compound & space group & system & method & remark & result \\
\hline
gas-phase dissociative electron attachment e⁻ + AlH(NEt2) → AlH + NEt2⁻ & - & - & ωB97M-V//ωB97X-D3(BJ) & not checked against measurements & thermodynamic threshold (T = 0 K) 1.58 eV \\
gaseous TiCpBr2⁺ & - & singlet, cation of: dibromo(cyclopentadienyl)titanium & ωB97X-D3(BJ) & - & ZPVE 2.394 eV \\
zinc-blende GeSi & - & B in an interstitial position, an ordered alloy, charge 0, spin 1/2, about Cs symmetry, nucleus: Si with 4 Ge at 2.40 to 2.46 Å, 5.85 Å from the atom with the most spin & r2SCAN on HSE06 geometries & this charge is never the stable one & Voronoi spin population of the atom 0.042 electrons \\
clean Si-Co-Si trilayer-terminated CoSi$_{2}$(111) & - & F atom (in F3Si; bonded to Si; one of 3 alike) of reacted SiF4 (split into F3Si (on Co) and F (on Si)), coverage 0.91 per nm² & PBEsol ΔSCF on r2SCAN+rVV10 geometries & its lab check passed, but had no case like this; other products may be lower & F 1s core-level binding energy relative to E$_{F}$ (calibrated against one experimental peak) 685.12 eV \\
gas-phase reaction Ru(cyclo[CHCHCHCHN])(EtCp) + Si(OH)(NH2)3 → Ru(cyclo[CHCHCHCHN])(OSi(NH2)3) + EtCpH & - & second reactant: a molecular model of a silanol on nitride; surface modeled: silicon nitride; EtCpH: 1-ethylcyclopentadiene & transition-state theory with Eckart tunneling on PBE0-D3(BJ)//ωB97X-D3(BJ) & not checked against measurements; another of the model's groups binds in the highest saddle, which may lie too low; part of the path wasn't followed, so the barrier may be higher & log10 rate constant (cm3 molecule-1 s-1, 100 °C, high-P limit) -39.1; log10 rate constant (cm3 molecule-1 s-1, 200 °C, high-P limit) -34.5; log10 rate constant (cm3 molecule-1 s-1, 300 °C, high-P limit) -31.4; log10 rate constant (cm3 molecule-1 s-1, 400 °C, high-P limit) -29.3 \\
silicon & - & W in an interstitial position, in the lowest form on its migration path & r²SCAN & this method missed its lab check & relaxation volume in charge state +1 with the Fermi level at the valence band maximum 4.6 Å3; V$_{rel}$ (q = +1, E$_{F}$ = CBM) 1.8 Å3 \\
OSG (SiCOH) with one methyl group per three Si atoms (modeled as Si$_{30}$C$_{10}$O$_{55}$H$_{30}$) & - & reaction Si-CH3 + NH3 → Si-NH2 + CH4 of one molecule with one Si-CH3 bond, at one 1.83 Å bond picked as typical, with the attacked Si bonded to 3 O and 1 C, and the leaving C to 3 H and 1 Si at angles of 108°, 112° and 113° to the bond & rev-vdW-DF2 on r2SCAN+rVV10 geometries & barely checked against measurements; the glass is a bond-switching model; probably about 0.2 eV too low, to judge by coupled cluster on molecules & barrier height ΔE‡ relative to the infinitely separated molecule and glass 1.98 eV; E$_{act}$ with respect to the molecule's most favorable state next to the bond 2.17 eV \\
rhombohedral Be$_{17}$Ta$_{2}$ & R$\bar{3}$m, no. 166 & r2SCAN structure & LAK + Boltzmann transport with a constant relaxation time & the same calculation in r2SCAN missed its lab check on Hall coefficients for a constant mean free path & normal Hall coefficient at 295 K (low field along a, negative for n-type conduction) 5.05 ×10⁻¹⁰ m³/C; ordinary part of the weak-field Hall coefficient at 295 K for H//c (R$_{H}$ < 0 if electron-like) 1.00 ×10⁻¹⁰ m³/C; orientationally averaged weak-field ordinary Hall coefficient at 295 K 3.70 ×10⁻¹⁰ m³/C \\